Computed values

At the r2SCAN meta-GGA level, a neutral Pd-on-W antisite in WPd2 in Immm (27-atom cell) shows an average nearest-neighbor outward relaxation at the defect site of 0.026 Å and a maximum host-atom displacement of 0.049 Å.
At the r2SCAN meta-GGA level, a neutral Mg vacancy (site 1 of 2) in monoclinic magnesium cadmium zinc oxide Mg₄CdZnO₆ in C2/m (calculated in a cell of 24 atoms) shows an average nearest-neighbor outward relaxation at the defect site of 0.136 Å and a maximum host-atom displacement of 0.174 Å.
At the r2SCAN meta-GGA level, a neutral Ta antisite on the Nb site (site 1 of 2) in trigonal tantalum niobium carbide Ta₄Nb₂C₃ in P3m1 (calculated in a cell of 36 atoms) shows an average nearest-neighbor outward relaxation at the defect site of -0.011 Å and a maximum host-atom displacement of 0.011 Å.
At the r2SCAN meta-GGA level, a neutral Al vacancy (site 2 of 3) in rhombohedral Ba₇Al₁₀ intermetallic in R3̄m (calculated in a cell of 34 atoms) shows an average nearest-neighbor outward relaxation at the defect site of -0.096 Å and a maximum host-atom displacement of 0.191 Å.
According to r2SCAN meta-GGA, a neutral Si-on-Ni antisite in CoNi3Si4 in R3 (32-atom cell) has an average nearest-neighbor outward relaxation at the defect site of 0.032 Å and a maximum host-atom displacement of 0.249 Å.
According to r2SCAN meta-GGA, a neutral In vacancy (site 1 of 5) in In5GaAs4Sb2 in Pmm2 (24-atom cell) has an average nearest-neighbor outward relaxation at the defect site of -0.158 Å and a maximum host-atom displacement of 0.243 Å.
According to r2SCAN meta-GGA, a neutral Ta vacancy (site 1 of 3) in monoclinic hafnium tantalum carbide HfTa₅C₅ in C2/m (calculated in a cell of 33 atoms) has an average nearest-neighbor outward relaxation at the defect site of 0.058 Å and a maximum host-atom displacement of 0.077 Å.
At the r2SCAN+D3(BJ) level, a neutral S vacancy (site 2 of 5) in TaW3S5Se3 in Pm (24-atom cell) shows an average nearest-neighbor outward relaxation at the defect site of -0.034 Å and a maximum host-atom displacement of 0.058 Å.
At the r2SCAN+rVV10 level, a neutral Ge antisite on the Se site (site 3 of 5) in monoclinic Ge₈SSe₇ in Cm (calculated in a cell of 32 atoms) shows an average nearest-neighbor outward relaxation at the defect site of 0.022 Å and a maximum host-atom displacement of 0.291 Å.
At the r2SCAN meta-GGA level, a neutral Hf vacancy in trigonal HfNiAuAl intermetallic in P3̄m1 (calculated in a cell of 32 atoms) shows an average nearest-neighbor outward relaxation at the defect site of -0.007 Å and a maximum host-atom displacement of 0.122 Å.
At the HSE06 hybrid DFT level, a neutral Sn vacancy (site 1 of 2) in PbSnO3 in C2/c (40-atom cell) shows an average nearest-neighbor outward relaxation at the defect site of 0.245 Å and a maximum host-atom displacement of 0.919 Å.
At the r2SCAN meta-GGA level, a neutral Mg vacancy (site 5 of 5) in hexagonal magnesium antimonide Mg₁₅Sb in P6̄m2 (calculated in a cell of 48 atoms) shows an average nearest-neighbor outward relaxation at the defect site of -0.035 Å and a maximum host-atom displacement of 0.086 Å.
At the r2SCAN meta-GGA level, a neutral Cd vacancy (site 2 of 3) in Cd3HgSe3Te in P3m1 (32-atom cell) shows an average nearest-neighbor outward relaxation at the defect site of -0.141 Å and a maximum host-atom displacement of 0.197 Å.
At the r2SCAN meta-GGA level, a neutral Pd antisite on the In site in orthorhombic titanium palladium indium antimonide Ti₂Pd₂InSb in Fdd2 (calculated in a cell of 24 atoms) shows an average nearest-neighbor outward relaxation at the defect site of -0.021 Å and a maximum host-atom displacement of 0.103 Å.
According to r2SCAN meta-GGA, a neutral Cs vacancy (18-fold site) in orthorhombic Cs₂Ga₃ intermetallic in Fmmm (calculated in a cell of 30 atoms) has an average nearest-neighbor outward relaxation at the defect site of -0.093 Å and a maximum host-atom displacement of 0.379 Å.
According to r2SCAN meta-GGA, a neutral O vacancy (next to 2 Rh and 1 Te) in monoclinic Rh₂MnTeO₈ in P2/m (calculated in a cell of 24 atoms) has an average nearest-neighbor outward relaxation at the defect site of -0.098 Å and a maximum host-atom displacement of 0.193 Å.
According to r2SCAN meta-GGA, a neutral Ga antisite on the As site (site 4 of 4) in trigonal gallium aluminum arsenide GaAl₃As₄ in P3m1 (calculated in a cell of 32 atoms) has an average nearest-neighbor outward relaxation at the defect site of 0.049 Å and a maximum host-atom displacement of 0.084 Å.
At the r2SCAN meta-GGA level, a neutral O vacancy (site 1 of 2) in Ac2ZnMnO6 in C2/m (30-atom cell) shows an average nearest-neighbor outward relaxation at the defect site of -0.080 Å and a maximum host-atom displacement of 0.127 Å.
At the HSE06 hybrid DFT level, a neutral Tl vacancy in monoclinic rubidium thallium sulfide RbTlS₅ in Cm (calculated in a cell of 28 atoms) shows an average nearest-neighbor outward relaxation at the defect site of 0.013 Å and a maximum host-atom displacement of 0.491 Å.
According to r2SCAN meta-GGA, a neutral F vacancy in cubic lithium technetium fluoride LiTcF₆ in Fm3̄m (calculated in a cell of 32 atoms) has an average nearest-neighbor outward relaxation at the defect site of 0.092 Å and a maximum host-atom displacement of 0.233 Å.
According to r2SCAN meta-GGA, a neutral Br antisite on the Ni site in hexagonal francium nickel bromide FrNiBr₃ in P6₃/mmc (calculated in a cell of 30 atoms) has an average nearest-neighbor outward relaxation at the defect site of 0.346 Å and a maximum host-atom displacement of 0.398 Å.
At the r2SCAN meta-GGA level, a neutral Ti antisite on the Ga site (site 1 of 2) in tetragonal Ti₂Ga₅ intermetallic in P4/mbm (calculated in a cell of 42 atoms) shows an average nearest-neighbor outward relaxation at the defect site of 0.041 Å and a maximum host-atom displacement of 0.081 Å.
According to DFT (PBEsol), a neutral Fe antisite on the Co site in tetragonal Fe₄Co₂PtNi intermetallic in P4/mmm (calculated in a cell of 32 atoms) has an average nearest-neighbor outward relaxation at the defect site of 0.025 Å and a maximum host-atom displacement of 0.062 Å.
According to r2SCAN+D3(BJ), a neutral Se antisite on the Te site (site 1 of 2) in trigonal MoWSSe₂Te in P3m1 (calculated in a cell of 48 atoms) has an average nearest-neighbor outward relaxation at the defect site of -0.033 Å and a maximum host-atom displacement of 0.033 Å.